Computed values

bare CoSi2(111), ending in a Si-Co-Si trilayer versus amorphous HfO2 with 6.7 OH per nm², initial uptake of MoO2Cl2 with no inhibitor, precursor partial pressure 10 Pa by transition-state theory on r2SCAN+rVV10 (no better than guessing on published processes) (remark: this method missed its lab check on sticking probabilities; first steps on ideal surfaces, not a film's selectivity; one patch of a glass that a learned potential made; this approach missed its lab check on selectivity; uptake on CoSi2(111) may be too high) → decades of uptake selectivity, CoSi2(111) over HfO2, at 250 °C 0.0, decades of uptake selectivity, CoSi2(111) over HfO2, at 400 °C 0.0, decades of uptake selectivity, CoSi2(111) over HfO2, at 550 °C 0.0